Simulation summary

[DD-RSH-CAM] CuAu-ordered GaAlAs2 [P-4m2], interstitial Pt, an ordered alloy: distance from the Pt atom to its nearest neighbour, Ga (charge 0) = 2.39 Å
[DD-PBE0 on HSE06 geometries] HfO2 [Pca21], C on O's site next to Sc on Hf's site, charge 0, spin 1/2, on the O site with 3 Hf at a mean 2.10 Å, about C1 symmetry, nucleus: O with 1 C at 1.42 Å, 1 Sc at 2.06 Å and 1 Hf at 2.14 Å, 1.42 Å from the atom with the most spin (remark: this charge is never the stable one; the electron may be partly the host's own): isotropic ¹⁷O hyperfine coupling a = -11.9 MHz, axial ¹⁷O hyperfine coupling b (A∥ = a + 2b) = -19.6 MHz, quadrupole coupling eQVzz/h of ¹⁷O = -7.52 MHz, net spin on the atom (in its Voronoi cell) = 0.116 electrons